r²SCAN on r²SCAN+rVV10 geometries run on silanol-terminated SiO2 (α-cristobalite, (101) face) with 4.9 single ≡Si–OH sites per nm², surface O atom (bonded to Si, and to Al of the adsorbate; 0.3 Å below the adsorbate-free surface's top heavy atom) beside the adsorbed product of the step O-AlMe2* + H2O → O-AlMe(OH)* + CH4 (earlier: AlMe3 monomer binds at O-H and loses Me as CH4), surface coverage 0.61 nm⁻² (remark: the product may have lower forms) finished: initial-state Bader charge of O (no core hole) = -1.62 e, Q_Bader of O (final state, incl. core-hole charge) = -0.89 e